## Ga1 In1 O4 Zn1 in P2/m, silver at the gallium position (AgGa), Ga and Zn ordered in rows, charge +1, spin 1/2, about Cs symmetry, nucleus: O with 1 Ga at 1.86 Å, 1 Ag at 2.00 Å and 1 Zn at 2.02 Å, 3.48 Å from the atom with the most spin, mean of 2 alike
r2SCAN on HSE06 geometries results
remark: the sign means little, as η is near 1
¹⁷O C_Q: 6.53 MHz

## HF2⁻-induced Si–Si cleavage of Si(SiH3)2(OH)-SiH3 in water (cluster model for Si), plus 3 explicit H2O, etchant conc. 1 M, proceeding associatively on a path other than the lowest found
LC-ωPBE-D3(BJ)/SMD//B3LYP-D4 results
remark: this method missed its lab check
free energy of activation ΔG_act (25 °C, max. rise from reactants or any prior minimum): 100.3 kJ/mol

## amorphous Si2N2O, reaction Si-N + HBr → Si-Br + H-N of one molecule with one Si-N bond, at one 1.87 Å bond picked for a low product, with the attacked Si bonded to 1 O and 3 N, and the leaving N to 3 Si at angles of 89° and 153° to the bond
PBE0-D3(BJ) on r2SCAN+rVV10 geometries results
remark: not checked against measurements; a learned potential made the glass
energy of the pre-reaction complex relative to the gas-phase molecule and the bare glass: 0.23 eV

## clean (100) surface of tungsten, one impact of a neutral 8 eV He atom, incident along the normal, on a line that passes 1.27 Å from W at the top and 1.01 Å from W 1.5 Å below the top, slab at 0 K, at the moment of the greatest force on the projectile
PBEsol on r2SCAN geometries results
remark: not checked against measurements; one trajectory, not a mean
potential energy relative to the slab at rest and the projectile at infinity: 4.06 eV